DFT results

crystal & symmetry & functional & result \\
\hline
U$_{2}$MgRb$_{2}$Se$_{6}$ & #12 & r²SCAN+rVV10 & local magnetic moment on U 2.03 Bohr magnetons \\
UCeNa$_{2}$S$_{4}$ & #10 & r2SCAN meta-GGA & U–S nearest-neighbor distance 2.82 Å; Ce–S nearest-neighbor distance 2.86 Å; Na–S nearest-neighbor distance 2.94 Å \\
tetragonal double perovskite GaSr$_{2}$SbO$_{6}$ & - & r2SCAN meta-GGA & average partial charge on strontium by Bader partitioning 1.63 e; average partial charge on gallium by Bader partitioning 2.06 e; average partial charge on antimony by Bader partitioning 3.08 e; average partial charge on oxygen by Bader partitioning -1.40 e \\
C$_{23}$H$_{27}$BrO$_{4}$ & #1 & r²SCAN+rVV10 & compression modulus 12 GPa \\
CoNa5F8 & Cmmm & r²SCAN+U & E_above_hull 33 meV/atom; density ρ 2.78 g/cm³ \\
RbFeOsP2 & I-4m2 & r2SCAN meta-GGA & zz component of the P electric-field-gradient tensor in its principal axis system -2.12 ×10²¹ V/m²; electric field gradient asymmetry η at the phosphorus nucleus 0.41 \\
SnScAuSeS$_{2}$ & #63 & r2SCAN meta-GGA & electron band mass 0.37 m_0 \\
CrAl$_{2}$Cl$_{8}$ & #29 & r²SCAN+U+rVV10 shifted to the HSE06 gap & photon energy hν at the 1 per micron onset of direct absorption 3.55 eV; calculated energy difference ΔE (absorption onset minus band gap) 0.06 eV; photon energy hν at the 10 per micron onset of direct absorption 6.81 eV; direct absorption coefficient at 589 nm 0.00 per μm; theoretical maximum power conversion efficiency of a 0.5 μm thick solar cell from direct absorption 0.4 % \\
Gd3AgSnS7 & P63 & r2SCAN meta-GGA & zz component of the Sn electric-field-gradient tensor in its principal axis system -3.50 ×10²¹ V/m²; electric field gradient asymmetry η at the tin nucleus 0.00 \\
AuPt & #65 & r2SCAN meta-GGA & average atomic basin volume of platinum from Bader analysis 16.7 Å³; average atomic basin volume of gold from Bader analysis 16.3 Å³ \\
IrScBa$_{3}$O$_{6}$ & #167 & r²SCAN with spin–orbit coupling & r2SCAN band gap with spin-orbit coupling 2.36 eV \\
HfZrTiNi2Pd2As4 & Pm & r2SCAN meta-GGA & 5d-projected electron count per Hf site in the occupied bands 3.1; Hf 5d-band center vs. E$_{F}$ (occupied states) -3.29 eV; 4d-projected electron count per Zr site in the occupied bands 3.1; Zr 4d-band center vs. E$_{F}$ (occupied states) -3.17 eV; 3d-projected electron count per Ti site in the occupied bands 2.9; Ti 3d-band center vs. E$_{F}$ (occupied states) -2.32 eV \\
AuPd$_{2}$Sr$_{8}$ & #12 & r2SCAN meta-GGA & zz component of the Pd electric-field-gradient tensor in its principal axis system -3.75 ×10²¹ V/m²; electric field gradient asymmetry η at the palladium nucleus 0.13; unsigned quadrupole coupling constant (QCC) of Pd 59.8 MHz; highest NQR transition frequency for Pd 17.9 MHz \\
PdRhMg$_{2}$ & #123 & r2SCAN meta-GGA & color coordinate L* 83; CIE a* 1; yellowness (b*) 8; C* (CIELAB color) 8 \\
9R Li & R-3m & r2SCAN meta-GGA & imaginary part of the interband dielectric function at 3 eV 0.21; imaginary part of the interband dielectric function at 5 eV 0.57 \\
Ir$_{2}$Sc$_{2}$O$_{7}$ & #227 & r2SCAN meta-GGA & abs(m$_{spin}$) on Ir (SOC) 0.35 Bohr magnetons; net μ$_{spin}$ (SOC) 1.42 μB per formula unit \\